Simulation summary

At the r2SCAN+rVV10 level, a Cl atom (in ClW; bonded to W) of reacted WCl5 (split into ClW (on Mo) and 4 × Cl (on Mo)) on bare Mo(110) slab (adsorbate coverage of 0.89 per nm²) (remark: other products may be lower) shows a bond length Cl-W of 2.29 Å and a height above the adsorbate-free surface's top heavy atom of 4.1 Å.

At the r2SCAN+rVV10 level, the NH$_2$/α-Al$_2$O$_3$(0001) adsorption system, fluorinated surface with 15.3 bridging fluorine atoms/nm² (non-dissociative adsorption, θ = 0.73 nm⁻²) shows a shortest nonbonded distance from adsorbate N to surface Al of 3.31 Å and a largest change in N-H bond length on adsorption of 0.001 Å.

At the transition-state theory on r2SCAN+rVV10 level, the reaction H* + H* → H2(g) (recombinative desorption) at the two atoms of one dimer (Si-H and Si-H) on H-covered Si0.75Ge0.25(001)-2×1, strained to the lattice of Si (−1.0%) (2.36 nm² cell) (remark: this method missed its lab check on barriers; one random arrangement of the alloy) shows a log10 of the rate constant of crossing the barrier in s⁻¹ (400 °C) of -6.2, a log10 of the rate constant of crossing the barrier in s⁻¹ (600 °C) of -1.7, a log10 of the rate constant of crossing the barrier in s⁻¹ (800 °C) of 1.2 and a log10 of the rate constant of crossing the barrier in s⁻¹ (1000 °C) of 3.1.

According to BEEF-vdW on rescaled rev-vdW-DF2 geometries, a single In_Si defect 2.5 Å beneath the Si-terminated t-WSi$_2$(112) surface (remark: the same calculation in rev-vdW-DF2 missed its lab check on pure metals; metastable, as a structure with a displaced host atom lies over 1 eV lower) has a substitution energy (In taken from gaseous InH3 minus 3/2 H2, Si returned to solid Si) of 0.83 eV and a segregation energy (from the like site 4.4 Å deep, negative if this site is favored) of 0.25 eV.

At the RPBE ΔSCF on r2SCAN+rVV10 geometries level, a Cl atom (bonded to Al and 2 Ru of the surface) of reacted SiCl2 (split into ClSi (on Al and Ru) and Cl (on Al and Ru)) on clean RuAl(110) (adsorbate coverage of 1.00 per nm²) (remark: its lab check passed, but had no case like this; other products may be lower) shows a core-level Cl 2p3/2 binding energy (from the Fermi level, calibrated to one measured line) of 198.88 eV.

According to r2SCAN ΔSCF, an In atom (with a share of the trapped electrons; neighbours O at 2.10, 2.21 and 2.23 Å; nearest metal Zn at 2.60 Å; 4.26 Å from the defect) at interstitial H (charge -1; as a hydroxyl; nearest metals Zn at 2.3 Å, Zn at 2.3 Å, Zn at 2.6 Å, Zn at 2.7 Å and Zn at 2.9 Å) in a-In-Zn-O (cation ratio In:Zn = 1:5) (remark: not checked against measurements; a learned potential made the glass; it may ionize in a larger cell; metals trap two of the electrons, and in HSE06 such forms are almost never as stable as charge +1; without the cell's charged background, about 0.2 eV higher per unit of positive charge) has a core-level In 3d binding-energy shift (relative to its element's mean in the defect-free film) of -0.76 eV.

At the r2SCAN-D4/SMD//B3LYP-D4 level, the aqueous cleavage of the Ga-N bond of Ga(OH)2(H2O)-NHGa(OH)2(H2O) (a cluster model of GaN) by NH2OH (by its O) (3 further explicit waters, etchant at 1 mol/L, a path on which the metal first binds the new group) (remark: this method missed its lab check; the metal has fewer neighbors than in many solids, so may react far more easily than its film; the metal may hold too few waters; ωB97M-V's barriers on metals are below measured ones; forms with a further bridge, which can be much lower, were left out) shows a Gibbs energy barrier at 25 °C (largest rise from the reactants or any minimum reached first) of 57.7 kJ/mol and a log10 of the Eyring rate per bond in s⁻¹ (25 °C, 1 mol/L of etchant) of 2.7.

According to PBE0-D3(BJ) on r2SCAN+rVV10 geometries, one NH3 molecule in OSG (SiCOH) with one methyl group per three Si atoms (modeled as Si$_{30}$C$_{10}$O$_{55}$H$_{30}$) (min.-energy site, 1 cell, d(center–nearest atom) = 2.8 Å in pristine glass, min. contact d(H···O) = 2.44 Å) (remark: not checked against measurements; the glass is a bond-switching model) has a solution energy (from the free gas, negative if bound) of -0.41 eV.

At the HSE06 on r2SCAN geometries level, an O atom (bonded to 3 In; 3.52 Å from the defect) at an O vacancy (charge +2; the missing O was bonded to 3 In; nearest metals In at 2.1 Å, In at 2.1 Å, In at 2.3 Å, In at 3.5 Å and In at 3.6 Å) in In$_2$O$_3$ in the amorphous state (remark: such values missed their lab check; a learned potential made the glass; includes a lasting rearrangement of the glass) shows a quadrupole coupling C_Q of ¹⁷O of 4.90 MHz.

According to HSE06 on r2SCAN+rVV10 geometries, a free-standing HfO$_2$ slab (parent phase: polar orthorhombic Pca21, orientation: (001), cation layers: 6) (slab at -3% equibiaxial strain, polar axis along [001], coverage of 1 OH⁻ (positive face) and 1 H⁺ (negative face) per 25 Å²) (remark: this method missed its lab check; sensitive to the arrangement of H; the k-mesh can miss a band edge) has an ionisation energy (from the bulk band edge, polarization's positive face) of 7.49 eV and an ionisation energy (from the bulk band edge, polarization's negative face) of 8.02 eV.

At the HSE level, wurtzite AlN with Sc on 41.7% of the cation sites, with the dopants filling whole columns along c (stress-free, Al28Sc20N48 cell) shows a static permittivity perpendicular to c (at fixed strain) of 9.66 and a static permittivity along c (at fixed strain) of 14.24.

At the ωB97X-D3(BJ) level, gaseous Sn(allyl) (name: (allyl)tin) shows a Hirshfeld charge on the Sn atom of 0.12 e, a Hirshfeld charge on the allyl ligand of -0.12 e, a Hirshfeld spin population on the Sn atom of 0.84 and a Hirshfeld spin population on the allyl ligand of 0.16.

According to PBEsol ΔSCF on r2SCAN geometries, interstitial O in cubic Y2O3 [Ia-3] (charge -2, atom: Y with 7 O at 2.22 to 2.51 Å, 2.2 Å from the defect) (remark: such values missed their lab check, which had only other elements) has a core-level Y 3d binding-energy shift (relative to the same site in the perfect crystal) of -0.70 eV and a core-level Y 3d binding-energy shift (relative to the mean over Y's sites in the perfect crystal) of -0.73 eV.

At the ωB97M-V//ωB97X-D3(BJ) level, vapor-phase Y(NH$_2$)$_3$ splitting into neutral Y(NH$_2$)$_2$ and NH$_2$ fragments (remark: not checked against measurements) shows a bond dissociation energy at 0 K of 4.25 eV.

At the LDA level, wurtzite AlN with Ca on 8.33% of the cation sites and V on 4.17% of the cation sites (stress-free, one quasi-random Al42Ca4V2N48 cell) (remark: the same calculation in r2SCAN+rVV10 missed its lab check) shows an optical permittivity perpendicular to c of 4.98 and an optical permittivity along c of 5.24.

At the RPBE//r2SCAN+rVV10 level, the etch step (*O)SiF3 + HF(g) + H2O(g) → *OH + H2O(g) + SiF4(g) (HF breaking the last Si-O back bond, with H2O as the proton's relay; once the site has reacted with 2 HF) on amorphous SiO2 with 1.4 free OH per nm² (at the Si that starts bonded to F at 1.56, F at 1.57, F at 1.58 and O at 1.59 Å, whose 1.59 Å bond breaks, 1.45 nm² cell) (remark: r2SCAN+rVV10 missed its lab check on barriers; a higher saddle may lie on the way; a lower adsorbed state, with the proton already passed, may exist; one patch of a glass that a learned potential made; one site of one small amorphous model; the saddle covers only a later part of the step; the surface is metastable, as it has a lower form) shows an activation barrier (from the adsorbed state) of 1.19 eV and an overall barrier (largest rise from any state to a later one, desorption included) of 1.19 eV.